DFT results

| Crystal | Symmetry | Method | Result |
|---|---|---|---|
| La2Cu2Ga | Cmmm, orthorhombic | r²SCAN | intraband plasma frequency 3.66 eV; RMS Fermi velocity 4.18 ×10⁵ m/s; bulk resistivity × electron mean free path 16.5 ×10⁻¹⁶ Ω m²; smallest intraband plasma frequency 3.11 eV; plasma frequency along the direction where it is highest 4.08 eV; best-axis ρλ 14.4 ×10⁻¹⁶ Ω m² |
| Ho3Pt2Ga9 | Immm, orthorhombic | r²SCAN | 11 component of the elastic stiffness tensor in Voigt notation 180 GPa; 12 component of the elastic stiffness tensor in Voigt notation 61.9 GPa; 13 component of the elastic stiffness tensor in Voigt notation 66.4 GPa; 22 component of the elastic stiffness tensor in Voigt notation 149 GPa; 23 component of the elastic stiffness tensor in Voigt notation 64.0 GPa; 33 component of the elastic stiffness tensor in Voigt notation 208 GPa |